Simulation summary

Task: estimate the r2SCAN result for tetragonal Hf₄MnPd₃ (#123) (cell parameters taken from Ti₄MnPd₃).
Answer: DOS near E_F (about ±0.2 eV) 0.686 states/eV per atom, VRH-averaged elastic modulus E 169.1 GPa, C11 348.1 GPa, C12 206.5 GPa, C13 288.5 GPa and C33 359.8 GPa

Q: What does PBEsol give for C49 ZrSi₂ (+1% biaxial strain parallel to (010))?
A: The DOS near E_F (about ±0.2 eV) is 0.232 states/eV per atom, the strain energy is 3.054 meV atom⁻¹ and the mean biaxial stress (tension positive) is 2.959 GPa.

Q: What does SCAN+rVV10 give for tetragonal Hf₄TiBN₄ (#87)?
A: The DOS near E_F (about ±0.2 eV) is 0.263 states/eV per atom.

Task: estimate the EV93 result for FeRh3Al2 (P4/mmm).
Answer: DOS near E_F (about ±0.2 eV) 0.496 states/eV per atom, spin polarization near E_F -64.59 %, maximum local spin moment 3.209 Bohr magnetons, MAE (positive for easy axis) -0.009 meV atom⁻¹, MAE per unit volume (positive for easy-axis anisotropy) -0.113 MJ/m³ and orbital part of the moment on the most strongly magnetic element 0.047 Bohr magnetons